hybrid DFT (HSE06) gives tungsten(III) chloride [#148] a band gap by HSE06 of 3.29 eV.
hybrid DFT (HSE06) gives CaCrCl₄ [#140] a band gap by HSE06 of 3.96 eV.
hybrid DFT (HSE06) gives Li₂CoGeO₄ [#7] a band gap by HSE06 of 3.98 eV.
hybrid DFT (HSE06) predicts that SrLaMnO₄ [#107] has a band gap by HSE06 of 0.15 eV.
hybrid DFT (HSE06) gives NaV₂F₆ [#125] a band gap by HSE06 of 0.41 eV.
hybrid DFT (HSE06) predicts that LiCu₄FeO₈ [#216] has a band gap by HSE06 of 1.73 eV.
hybrid DFT (HSE06) predicts that cobalt tetrafluoride [#14] has a band gap by HSE06 of 2.45 eV.
hybrid DFT (HSE06) gives FeOsO₄ [#65] a band gap by HSE06 of 0.28 eV.
hybrid DFT (HSE06) gives YbLu₂Te₄ [#12] a band gap by HSE06 of 1.09 eV.
hybrid DFT (HSE06) gives Al3CrO6 [R32] a band gap by HSE06 of 5.60 eV.
hybrid DFT (HSE06) gives Ca2CoFeO6 [P21/c] a band gap by HSE06 of 0.57 eV.
hybrid DFT (HSE06) predicts that Cs₂CoCrS₄ [#12] has a band gap by HSE06 of 1.60 eV.